Simulation summary

A neutral Pt vacancy in TiPtS2Se2 (Pm) (24-atom cell) was studied in PBEsol+DMFT, where its long-time d-shell moment in the paramagnet (maximum over sites) equals 0.037 μB and its maximum short-time (τ = 0) d-shell moment equals 1.480 μB.

A Va_{Pt}⁰ center (4-fold site) in Ca2 Ni1 Pt3 Si4 (P4̄m2, No. 115) (30-atom supercell, referenced to the pure elements) was studied in HSE06 hybrid DFT (remark: doubtful: it includes the strain energy of another functional's geometry), where its E_f equals 2.81 eV.

a (010)-oriented barium manganese fluoride surface (Cmc2₁, No. 36) (7.5 Å thin film) was studied in PBEsol+DMFT (remark: not the ground state), where its long-time d-shell moment in the paramagnet (maximum over sites) equals 4.915 μB and its maximum short-time (τ = 0) d-shell moment equals 4.924 μB.

Cr2 Cu2 S6 Sb1 (C2/m, No. 12) was studied in M05-2X, where its calculated band gap equals 2.32 eV.

Within r2SCAN meta-GGA, Ag4 Ge2 La3 Sn2 (C2/m, No. 12) is found to have a unit-cell edge length a of 8.599 Å, a b of 15.47 Å, a c-axis length of 4.669 Å, a theoretical density of 7.835 g/cm3, an average nearest-neighbour interatomic distance of 2.840 Å and a cell angle beta (conventional cell) of 122.9 degrees.

Ga1 P1 Si2 (I4̄2d, No. 122) was studied in HSE06 hybrid DFT, where its elastic stiffness constant C44 equals 74.97 GPa, its ν (Hill average) equals 0.215, its empirical Vickers hardness estimate equals 9.343 GPa, its polycrystalline longitudinal elastic wave velocity v_l equals 7.232 km/s, its transverse sound velocity v_t of the polycrystalline aggregate equals 4.358 km/s and its elastic-constant Debye temperature T_D equals 528.7 K.

Fe substituting for Cu in L12 AuCu3 (Pm-3m) (1 in 24) was studied in r2SCAN meta-GGA, where its unit-cell edge length a equals 3.741 Å, its average distance from the dopant site to its 12 nearest neighbors equals 2.655 Å and its relative change in volume per atom equals 0.334 %.

Ag3Cu (P4/nmm) was studied in PET-OMAD-S (machine-learned potential), where its compression modulus equals 122 GPa.

Within rMGGAC, Hf1 N2 W3 (P4mm, No. 99) is found to have a density of states within about 0.4 eV of the Fermi energy of 0.290 states/eV per atom.

a (112̄0)-oriented Br6 Cs1 Mn1 Y1 surface (P312, No. 149) (7.0 Å thin film) was studied in r²SCAN+rVV10, where its maximum atom-resolved spin moment equals 4.468 μB.

a (010)-oriented Hf1 Sc5 Zn6 surface (Cmmm, No. 65) (14.0 Å thin film) was studied in mBEEF, where its E_vac − E_F equals 3.90 eV.

Within r2SCAN meta-GGA, a Sn_{Ga} center (site 4 of 7) in Al1 Ga7 P2 Sb6 (Cm, No. 8) (1/21 substitution) (remark: doubtful: the moment doesn't fit the electron count, so bands are partly filled on this k-mesh) is found to have a net μ_spin per cell of 0.750 μB and a maximum atom-resolved spin moment of 0.101 μB.

Ag4 Bi1 In1 (F4̄3m, No. 216) was studied in N12-SX, where its calculated ε(lowest unoccupied) − ε(highest occupied) equals 0.000 eV.

The (10-10) surface of RhNi2Te6 (P-31m) (17.5 Å film) was studied in DFT-LDA, where its density of states within about 0.2 eV of the Fermi energy equals 0.570 states/eV per atom.

The (110) surface of V4W3Cr (P4/mmm) (4.3 Å film) was studied in HISS, where its calculated band gap equals 0.00 eV.

A Va_{Se}⁰ center (site 2 of 3) in Cd4 Hg3 Se3 Te4 (Cm, No. 8) (42-atom supercell, referenced to the pure elements) was studied in r2SCAN meta-GGA, where its E_f equals 2.08 eV.

a (100)-oriented europium hydride bromide surface (P4/nmm, No. 129) (8.1 Å thin film) was studied in DFT (PBEsol), where its film thickness (nucleus to nucleus) equals 6.422 Å and its closest atom–atom distance equals 2.328 Å.

Within HSE06 hybrid DFT, the (110) surface of Ta3Nb5 (P4/mmm) (9.3 Å film) (remark: doubtful: it includes the strain energy of another functional's geometry) is found to have a surface energy of 2.36 J m⁻².

Within r2SCAN meta-GGA, a Nb_{Mn} center in manganese distannide (I4/mcm, No. 140) (1/8 substitution) is found to have a unit-cell edge length a of 6.789 Å, a c-axis length of 5.569 Å, an average distance from the dopant site to its 10 nearest neighbors of 2.890 Å and a relative change in volume per atom of -0.164 %.

Within DFT (PBEsol), the (11-20) surface of MgVN2 (R-3m) (4.3 Å film) is found to have a total magnetic moment per atom of 0.00 μ_B/atom.

Cu1 Ga6 Sr1 (P4/mmm, No. 123) was studied in r2SCAN meta-GGA, where its density of states within about 0.4 eV of the Fermi energy equals 0.237 states/eV per atom.

Rh substituting for Ge in alpha-quartz GeO2 (P3121) (16.7% Rh) was studied in optB86b-vdW, where its net μ_spin per cell equals 1 μB and its maximum atom-resolved spin moment equals 0.589 μB.

Mg3 Zr4 (P6₃/m, No. 176) was studied in mBEEF, where its density of states within about 0.4 eV of the Fermi energy equals 0.843 states/eV per atom.

Within HSE06 hybrid DFT, a Va_{Ti}⁰ center in C6 Ta3 Ti2 W1 (P1̄, No. 2) (24-atom supercell) is found to have a density of states within about 0.4 eV of the Fermi energy of 0.219 states/eV per atom.